amorphous SiO2 with 4.1 OH per nm², O atom (in a molecule with no bond to the surface; bonded to H and C; donating an H bond to O) of intact adsorbed hexafluoroacetylacetone (enol), coverage 0.69 per nm² by PBEsol ΔSCF on r2SCAN+rVV10 geometries (remark: not checked against measurements; one small patch, and a learned potential made the glass; the surface is metastable, as it has a lower form) -> core-level O 1s binding-energy shift (relative to O bonded to H and C in gaseous Hhfac) -0.49 eV
melt-quenched amorphous InGaZnO₄ (quench rate 3 K/ps), O atom (neighbours Ga at 1.87 Å (which has 4 O), In at 2.13 Å (5 O), Zn at 2.15 Å (5 O), In at 2.55 Å (6 O); 3.91 Å from the defect) at interstitial H (charge -1; as H on metal; nearest metals Zn at 1.6 Å, Zn at 1.8 Å, Ga at 3.0 Å, Zn at 3.4 Å and Zn at 3.4 Å) by HSE06 ΔSCF on r2SCAN geometries (remark: not checked against measurements; a learned potential made the glass; usually not the lowest form at this charge; includes a lasting rearrangement of the glass; without the cell's charged background, about 0.2 eV higher per unit of positive charge) -> core-level O 1s binding-energy shift (relative to its element's mean in the defect-free film) -0.18 eV
SiO₂-on-Si(001) system compressed by 1.5% along both in-plane axes, O atom (bonded to 2 Si at 1.59 Å with an angle of 167°; 5.8 Å into the amorphous SiO2 from the interface) in a stack by PBEsol ΔSCF on HSE06 geometries (remark: atoms' shifts narrowly missed their lab check; one small model of the interface) -> core-level O 1s binding-energy shift (relative to the mean line inside the amorphous SiO2) -0.08 eV, initial-state part of the O 1s shift (relative to the mean line inside the amorphous SiO2) -0.17 eV, final-state (screening) part of the O 1s shift (relative to the mean line inside the amorphous SiO2) 0.09 eV